{"compound": "Hf4TiSnS12", "space_group": "No. 2", "method": "r2SCAN+D3(BJ)", "average distance between Ti and its 6 nearest neighbours [angstrom]": 2.457}
{"compound": "Hf2ZrTiNb2N6", "space_group": "No. 5", "method": "DFT-PBEsol", "average distance between Ti and its 6 nearest neighbours [angstrom]": 2.174, "average distance between Zr and its 6 nearest neighbours [angstrom]": 2.250}
{"compound": "HfTi2N3", "space_group": "No. 71", "method": "DFT-PBEsol", "average distance between Ti and its 6 nearest neighbours [angstrom]": 2.151}
{"compound": "BaSrTi2O6", "space_group": "Cm", "method": "DFT-PBEsol", "average distance between Ti and its 6 nearest neighbours [angstrom]": 1.972}
{"compound": "NbTaTi2O8", "space_group": "No. 12", "method": "DFT-PBEsol", "average distance between Ti and its 6 nearest neighbours [angstrom]": 1.986, "average distance between Ta and its 6 nearest neighbours [angstrom]": 2.009}
{"compound": "NbWHfTiO8", "space_group": "No. 6", "method": "DFT-r2SCAN", "average distance between Ti and its 6 nearest neighbours [angstrom]": 1.986, "average distance between Hf and its 6 nearest neighbours [angstrom]": 2.064}